Simulation summary

* triclinic C20H28S4 in P-1, #2: r2SCAN meta-GGA r2SCAN Eg w/o SOC 1.45 eV
* alfredopetrovite (Al2(SeO3)3·6H2O): r2SCAN meta-GGA r2SCAN Eg w/o SOC 5.38 eV
* C11H12ClN in P21: r2SCAN meta-GGA r2SCAN Eg w/o SOC 3.15 eV
* Na2Mg(SO4)2·16H2O in P-1: r2SCAN meta-GGA r2SCAN Eg w/o SOC 5.98 eV
* Cu3In3SiSe8 in P-4: r2SCAN meta-GGA r2SCAN Eg w/o SOC 0.71 eV
* rhombohedral Cs4Rb3NaH8 in R-3m, #166: r2SCAN meta-GGA r2SCAN Eg w/o SOC 2.35 eV
* monoclinic LaAuOSe in P21, #4: r2SCAN meta-GGA r2SCAN Eg w/o SOC 1.61 eV
* trigonal Ba2Sr3CaMg2Si4O16 in P3m1, #156: r2SCAN meta-GGA r2SCAN Eg w/o SOC 5.74 eV
* triclinic GaNpO4(OH)2 in P-1, #2: r2SCAN meta-GGA r2SCAN Eg w/o SOC 1.18 eV
* K6O2BrCl in Cmmm: r2SCAN meta-GGA r2SCAN Eg w/o SOC 1.51 eV
* orthorhombic Na2BeS2 in Ibam, #72: r2SCAN meta-GGA r2SCAN Eg w/o SOC 4.25 eV
* orthorhombic LiPaSnS4 in Imma, #74: r2SCAN meta-GGA r2SCAN Eg w/o SOC 0.70 eV
* monoclinic Sr2GaGeN in P21/m, #11: r2SCAN meta-GGA r2SCAN Eg w/o SOC 0.22 eV
* triclinic C26H32N4O8Zn in P-1, #2: r2SCAN meta-GGA r2SCAN Eg w/o SOC 2.19 eV
* cubic Na3AuO in Pm-3m, #221: r2SCAN meta-GGA r2SCAN Eg w/o SOC 1.36 eV
* KLiBeCl4 in P21/m: r2SCAN meta-GGA r2SCAN Eg w/o SOC 6.03 eV
* orthorhombic BaVO3Cl in Pnma, #62: r2SCAN meta-GGA r2SCAN Eg w/o SOC 2.52 eV
* monoclinic PbSe3 in P21/m, #11: r2SCAN meta-GGA r2SCAN Eg w/o SOC 0.31 eV
* tetragonal K2MgH4 in I4/mmm, #139: r2SCAN meta-GGA r2SCAN Eg w/o SOC 4.03 eV
* triclinic C21H14BrNO in P-1, #2: r2SCAN meta-GGA r2SCAN Eg w/o SOC 1.72 eV
* monoclinic C11H13NO3 in P21, #4: r2SCAN meta-GGA r2SCAN Eg w/o SOC 3.04 eV
* Sr5P4 in Cmce: r2SCAN meta-GGA r2SCAN Eg w/o SOC 1.06 eV
* KCdP3O9 in P-6c2: r2SCAN meta-GGA r2SCAN Eg w/o SOC 5.06 eV
* Ca2MgMoO6 in P21/c: r2SCAN meta-GGA r2SCAN Eg w/o SOC 2.94 eV